Calculated properties

[HSE06 hybrid DFT] C_Si near the interface of 4H-SiC(11-20) capped with nitrided SiO2, d = 0.9 Å into 4H-SiC from interface 1 (remark: one site in one model; shallow levels aren't counted): stable charge state at the VBM of 4H-SiC = 1 e, equilibrium defect charge with EF aligned to the bottom of the conduction band of 4H-SiC = 0.00 e